MACE-MPA-0 (machine-learned potential) run on orthorhombic Ag3Pt5 (space group No. 38) finished: average volume per atom = 16.3 Å3/atom
DFT (LDA) run on hexagonal Hf3Zr (space group No. 187) finished: average volume per atom = 21.1 Å3/atom
DFT-HSE06 run on D019 Ni3Sn, (10-10) in-plane biaxial strain of +0.8% finished: mean density of states in a window of roughly ±0.2 eV centred on E_F = 0.322 states/eV per atom, strain energy = 1.572 meV/atom, mean biaxial stress (tension positive) = 2.487 GPa
DFT-HSE06 run on monoclinic InGa2BN4 (space group No. 6) finished: computed energy band gap = 2.21 eV